## MgBeGe2P4 in I-4, #82
r2SCAN meta-GGA results
volume: 19.7 Å³/atom

## Ba4PIBr4 in Cm, #8
DFT (PBEsol) results
volume: 39.5 Å³/atom

## CuNbVO6 in P1
HSE06 hybrid DFT results
volume: 14.3 Å³/atom

## SrAu2In in R-3m
DFT-LDA results
volume: 23.7 Å³/atom